First-principles data

We ran r2SCAN on Sr2Sn(OH)8 [P21/c] and found that its mean Sr on-site force constant is 114 N/m, its mean Sn on-site force constant is 464 N/m, its mean O on-site force constant is 353 N/m and its mean H on-site force constant is 259 N/m.
When CuMnSnS4 [Imma] is calculated with r2SCAN, the mean Cu on-site force constant is 65 N/m, the mean Mn on-site force constant is 117 N/m, the mean Sn on-site force constant is 165 N/m and the mean S on-site force constant is 122 N/m.
When pyrochlore Gd2Ir2O7 is calculated with r2SCAN, the mean Gd on-site force constant is 192 N/m, the mean Ir on-site force constant is 565 N/m and the mean O on-site force constant is 212 N/m.
When GaPSe2S2 [P1] is calculated with r²SCAN+rVV10, the mean Ga on-site force constant is 166 N/m, the mean P on-site force constant is 323 N/m, the mean Se on-site force constant is 139 N/m and the mean S on-site force constant is 157 N/m.
When Ni9O10 [P-1] is calculated with r²SCAN+U, the mean Ni on-site force constant is 239 N/m and the mean O on-site force constant is 184 N/m.
We ran r2SCAN on CaTaO2N [Pmc2_1] and found that its mean Ca on-site force constant is 112 N/m, its mean Ta on-site force constant is 452 N/m, its mean O on-site force constant is 188 N/m and its mean N on-site force constant is 278 N/m.
We ran r²SCAN+rVV10 on C12H2AgCl2N4 [P2/c] and found that its mean Ag on-site force constant is 44 N/m, its mean C on-site force constant is 756 N/m, its mean N on-site force constant is 622 N/m, its mean H on-site force constant is 230 N/m and its mean Cl on-site force constant is 171 N/m.
When AgNiIrF6 [P-31c] is calculated with r²SCAN+U, the mean Ag on-site force constant is 56 N/m, the mean Ni on-site force constant is 227 N/m, the mean Ir on-site force constant is 624 N/m and the mean F on-site force constant is 140 N/m.